First-principles data

Task: estimate the r²SCAN result for LaMgPtZn₂ in Imm2.
Answer: real part ε_1 of the complex permittivity for 633 nm light -8.0 and imaginary permittivity ε″ at 633 nm 13

Task: estimate the r²SCAN result for YMg9Au3 in C2/m.
Answer: real part ε_1 of the complex permittivity for 633 nm light -11 and imaginary permittivity ε″ at 633 nm 19

Task: estimate the r²SCAN result for MgNi2Zn3 in P6/mmm.
Answer: real part ε_1 of the complex permittivity for 633 nm light -0.83 and imaginary permittivity ε″ at 633 nm 13

Task: estimate the r²SCAN result for Nb2AuAl3 in P63/mmc.
Answer: real part ε_1 of the complex permittivity for 633 nm light 9.0 and imaginary permittivity ε″ at 633 nm 24

Q: What does r²SCAN give for MnNiZn₂ in I4/mmm?
A: The real part ε_1 of the complex permittivity for 633 nm light is -0.34 and the imaginary permittivity ε″ at 633 nm is 17.

Q: What does r²SCAN give for BaPdCuIn in R3m?
A: The real part ε_1 of the complex permittivity for 633 nm light is -3.0 and the imaginary permittivity ε″ at 633 nm is 7.0.

Task: estimate the r²SCAN result for Y2MgAl2 in Cmmm.
Answer: real part ε_1 of the complex permittivity for 633 nm light -7.7 and imaginary permittivity ε″ at 633 nm 20

Task: estimate the r²SCAN result for ScPdCu₄ in F4̄3m.
Answer: real part ε_1 of the complex permittivity for 633 nm light -2.7 and imaginary permittivity ε″ at 633 nm 19

Task: estimate the r²SCAN result for Pd₃Pt₃Sn₂ in Pmmm.
Answer: real part ε_1 of the complex permittivity for 633 nm light -3.3 and imaginary permittivity ε″ at 633 nm 40

Task: estimate the r²SCAN result for YMgAl in P63/mmc.
Answer: real part ε_1 of the complex permittivity for 633 nm light 2.1 and imaginary permittivity ε″ at 633 nm 27

Task: estimate the r²SCAN result for Ca₃Pd₃Al₈ in C2/m.
Answer: real part ε_1 of the complex permittivity for 633 nm light -5.6 and imaginary permittivity ε″ at 633 nm 23

Q: What does r²SCAN give for Ca₂PdPt₄Ge₃ in P4̄m2?
A: The real part ε_1 of the complex permittivity for 633 nm light is -5.7 and the imaginary permittivity ε″ at 633 nm is 17.